ordered W0.5Mo0.5SSe (P-6m2, #187), neutral antisite S on the Mo sublattice, 24-atom cell
functional: GGA-PBE
remark: doubtful: the moment doesn't fit the electron count, so bands are partly filled on this k-mesh
net spin moment of the cell: 0.612 μB
largest spin moment on one atom: 0.210 μB

MnNiTi2O6 (R3, #146), Hf substituting for Ti (site 1 of 2), 1 in 8
functional: GGA-PBEsol
remark: not the ground state; doubtful: the moment doesn't fit the electron count, so bands are partly filled on this k-mesh
net spin moment of the cell: 27.9 μB
largest spin moment on one atom: 4.268 μB